compound	symmetry	system	method	remark	result
t-ZrO2:Yb (P42/nmc) with 6.25% Yb on the cation sublattice and 1.56% charge-compensating V_O on the O sublattice	-	stress-free, one quasi-random Zr30Yb2O63 cell	r²SCAN+rVV10	-	mean atomic charge of Yb from Bader analysis 2.24 e; mean atomic charge of Zr from Bader analysis 2.69 e; mean atomic charge of O from Bader analysis -1.35 e
bare Cu(111)	-	ordered monolayer of the phosphonic acid C11H23O3P (R-PO(OH)2 → RPO3H* + ½ H2, R = undec-10-enyl), 5.21 molecules per nm², 2 per cell	rev-vdW-DF2	this kind of calculation missed its lab check	ML thickness (top atom of uncoated substrate to top atom of film, leaving out H) 15.3 Å
w-Al0.67Sc0.33N:(Mg,O) with Mg substituting 2.08% of cations and O substituting 2.08% of anions	-	stress-free, one quasi-random Al31Sc16MgN47O cell	HSE06	the same calculation in r2SCAN+rVV10 missed its lab check	electromechanical coupling coefficient k_t² 23.8 %
bare molybdenum(110)	-	reaction [C4H9S]* + AlEt3 → Et* + [C4H9S]AlEt2 (AlEt3 = triethylaluminium) at a full inhibitor layer of butanethiol (bound by BuSH → C4H9S* + ½ H2; 5.9 per nm²), 1.54 nm² cell	r²SCAN+rVV10	not checked against measurements; from a constrained structure, not a true saddle	apparent barrier (transition state vs. separated reactants) 3.22 eV; barrier height measured from the adsorbed state 3.78 eV
oxygen vacancy with incorporated hydrogen near the interface between amorphous Al2O3 and the amorphous InGa3Zn2O8 beneath it	-	2.6 Å into the amorphous InGa3Zn2O8 from interface 1	TASK	one site in one model; shallow levels aren't counted; the passivant doesn't stay bonded at the defect; includes a wider rearrangement of the stack	stable charge state at the a-InGa3Zn2O8 VBM 3 e; charge state of lowest formation energy at the conduction band minimum of amorphous InGa3Zn2O8 1 e
Yb-doped wurtzite AlN with Yb on 25% of cation sites	-	stress-free, one quasi-random Al36Yb12N48 cell	HSE06	this method missed its lab check; 4f levels left out	calculated bandgap energy (counting any defect levels) 4.39 eV
HfO2:Ba (Pca2₁, 3.12% cation-site substitution, 1.56% of O sites vacant for charge balance)	-	(111) film at +2% biaxial strain, one quasi-random Hf31BaO63 cell, lowest unconstrained path found for polarization reversal in 32 formula units	PBEsol	not checked against measurements	energy barrier for polarization reversal 27.6 meV per formula unit
Si(100)-(2×1):H with one H per dimer atom	-	reaction Si-H* + butanal → Si-(butanal·H)*, 1.18 nm² cell	r²SCAN+rVV10	not checked against measurements	ΔE_rxn (separated reactants → adsorbed products) -1.85 eV
In-Ga-O in the amorphous phase (In:Ga at. ratio 1:1)	-	O atom (bonded to 1 In and 2 Ga; 2.89 Å from the defect) at interstitial H (charge -1; as H on metal; nearest metals In at 1.7 Å, In at 2.0 Å, Ga at 3.2 Å, Ga at 3.5 Å and In at 3.5 Å)	LAK on r²SCAN geometries	such values missed their lab check; a learned potential made the glass; usually not the lowest form at this charge; includes a lasting rearrangement of the glass	C_Q (e²qQ/h) of ¹⁷O 4.17 MHz
P63mc GaN containing 2.7×10²¹ cm⁻³ of Si_Ga substitutional defects (6.25% of Ga sites)	-	periodic array of neutral dopants, at the undoped r2SCAN lattice, no spin-orbit coupling	TASK on r²SCAN geometries	the same calculation in HSE06 missed its lab check	calculated E_g(charged) − E_g(neutral) for the undoped host with as many extra electrons in jellium -0.101 eV; absorption-edge upshift ΔE (undoped host + jellium, same electron concentration n) 2.148 eV; electron effective mass from the plasma frequency (undoped host in jellium, same n) 0.601 m0; unscreened Drude plasma energy with the dopants replaced by jellium at the same free-electron density 2.51 eV
amorphous Al2O3 surface bearing 7.2 OH groups per nm²	-	reaction O-H* + Zr(NMe2)4 → O-Zr(NMe2)3* + HNMe2 (Zr(NMe2)4 = tetrakis(dimethylamido)zirconium), 1.11 nm² cell, gas at 10 Pa	transition-state theory on r²SCAN+rVV10	this method missed its lab check on sticking probabilities; crowded by its periodic images; one patch of a glass that a learned potential made; the slab has a lower form	log k_b (base 10, backward reaction, s⁻¹) at 250 °C 5.1; log10 of the reactive sticking probability at 250 °C 0.0
Si0.5Ge0.5(100)-2×1 with one H per dimer atom, post-replacement of 3.3 H/nm² with F	-	1.23 nm² cell	r²SCAN+rVV10	from a provisional projection; one random arrangement of the alloy	average ICOHP of the F-Si bonds for added F coordinated to 1 Si -8.06 eV; mean F-Si bond order (ICOBI) for added F bonded to 1 Si 0.66
(11-23)[1-100] symmetric tilt grain boundary in AlB2-type TiB2	-	-	PBEsol	not checked against measurements	interfacial energy of the grain boundary 3.278 J/m2
bare Ir(111) following bromine adsorption, 15.7 × 10¹⁴ cm⁻² Br added	-	0.76 nm² cell	r²SCAN+rVV10	a rebuilt layer, which a real surface needn't reach	initial mean Bader charge of surface Ir later bonded to 1 added Br -0.07 e; avg. Bader partial charge, surface Ir carrying 1 added Br, after modification 0.08 e; ⟨d(Ir–Ir)⟩ of the intact back bonds before modification for surface Ir bonded to 1 of the added Br atoms 2.697 Å; mean Ir–Ir back-bond length after modification, intact back bonds of surface Ir bonded to 1 added Br 2.687 Å
gas-phase reaction Al(N(CH3)2)I2 → Al(N(CH3)2)I + I	-	-	a collision-limit estimate on r²SCAN-D4//PBE0-D3(BJ) with Lindemann falloff	not checked against measurements	lg(k_upper / s⁻¹) at 300 °C, 100 Pa of N2 -12.8
CoSi2 (cobalt disilicide)	Fm-3m	W_{i} migration	r2SCAN	-	Bader charge on W in the most stable configuration 0.33 e; magnetic moment of W in the lowest-energy state 0.0 μB; defect-induced volume change upon relaxation, lowest-energy state 14.1 Å³; nearest tungsten-silicon separation in the lowest-energy state 2.48 Å; nearest tungsten-cobalt separation in the lowest-energy state 2.64 Å
monoclinic hafnium dioxide	P21/c	oxygen monovacancy (V_O), fourfold O site, neutral, 1e20 defects/cm³, averaged over directions	HSE06 (partly with r²SCAN force constants) + T-matrix and Boltzmann transport	the same calculation in r2SCAN missed its lab check; the host's anharmonic force constants fit less well than usual; a lower structure may have been missed; this charge state may not be the stable one	LTC at 300 K with a 20 nm boundary MFP 5.17 W/(m·K); LTC at 300 K with a 100 nm boundary MFP 7.98 W/(m·K); LTC at 300 K with a 1000 nm boundary MFP 11.0 W/(m·K)
amorphous form of In2O3	-	H atom (neighbours In at 1.83 Å (which has 5 O), In at 1.86 Å (4 O); nearest O at 2.43 and 2.75 Å; H at 2.09 Å) at an O vacancy holding two H (charge 0; as two H on metals; the missing O was bonded to 4 In; nearest metals In at 1.8 Å, In at 2.4 Å, In at 2.5 Å, In at 3.1 Å and In at 3.7 Å)	LAK on r²SCAN geometries	such values missed their lab check, which had only other elements; a learned potential made the glass	C_Q (e²qQ/h) of ²H 0.071 MHz; quadrupolar asymmetry parameter η_Q 0.28
gas-phase DEA reaction SeI3 + e⁻ → SeI2 + I⁻	-	-	CCSD(T)//ωB97X-D3(BJ)	not checked against measurements	thermodynamic threshold (T = 0 K) -2.72 eV
the gas-phase dissociative ionization e⁻ + ZnCpCl → ZnCl + Cp⁺ + 2 e⁻	-	-	ωB97M-V//ωB97X-D3(BJ)	not checked against measurements	thermodynamic threshold (T = 0 K) 11.24 eV
SiI3CH3 adsorbed on the silicon-terminated (021) face of the C49 polymorph of TiSi2 (a axis shortest, b axis longest)	-	-	rev-vdW-DF2	this method missed its lab check on binding energies	Gibbs adsorption energy within the harmonic approximation at 200 °C and 10 Pa 0.75 eV; Gibbs adsorption energy within the harmonic approximation at 300 °C and 10 Pa 1.02 eV; Gibbs adsorption energy within the harmonic approximation at 400 °C and 10 Pa 1.29 eV
an isolated pair of neutral Be and K atoms	-	lowest electronic state found, relative to the separate atoms	scalar-relativistic PBE0	not checked against measurements	two-body interaction energy at 0.3 Å separation 834.5 eV; two-body interaction energy at 0.35 Å separation 583.7 eV; two-body interaction energy at 0.4 Å separation 420.4 eV; two-body interaction energy at 0.45 Å separation 312.2 eV; two-body interaction energy at 0.5 Å separation 239.0 eV; two-body interaction energy at 0.6 Å separation 151.6 eV
TiIr	P4/mmm	r2SCAN structure	r²SCAN + SOC + Boltzmann transport with a constant relaxation time	the same calculation in r2SCAN missed its lab check on Hall coefficients for a constant mean free path; the lattice has imaginary phonons at 295 K in one or more functionals; the mean Hall coefficient's sign depends on the scattering that is assumed	weak-field ordinary Hall coefficient at 295 K with the magnetic field along the a axis 0.611 ×10⁻¹⁰ m³/C; low-field ordinary R_H (295 K, H ∥ c) 0.551 ×10⁻¹⁰ m³/C; 295 K ordinary Hall coeff. (low field, avg. over directions, − for electrons, + for holes) 0.591 ×10⁻¹⁰ m³/C
zinc-blende boron monophosphide	F-43m	As_{P}, neutral	PBEsol	-	distance between As and its 4 nearest B neighbours 2.03 Å; harmonic arsenic–boron stretch constant for the 4 closest boron atoms 9.9 eV/Å²